DFT results

| crystal | symmetry | functional | formation energy [eV/atom] |
|---|---|---|---|
| K2NbS3 | C2/m | DFT-r2SCAN | -1.40 |
| CsK2RhF6 | R3m | DFT-r2SCAN | -2.63 |
| Mg2TaN3 | C2/c | DFT-HSE06 | -1.17 |
| Rb2Na2CdBi2 | R-3m | DFT-PBE | -0.29 |
| LiSr2Pt3 | R-3m | rev-vdW-DF2 | -0.81 |
| LaPt3 | R-3m | DFT-PBE | -0.94 |
| KCo3Se3 | Immm | DFT-r2SCAN | -0.49 |
| quadruple perovskite LaCu3Fe4O12 | - | DFT-PBE | -1.32 |
| KAgC2O5 | P1 | DFT-r2SCAN | -1.34 |
| BaZn | Pm-3m | DFT-r2SCAN | -0.16 |
| DyMg3 | P63/mmc | DFT-PBE | -0.07 |
| lead pyrosulfate | P-1 | r²SCAN+rVV10 | -1.45 |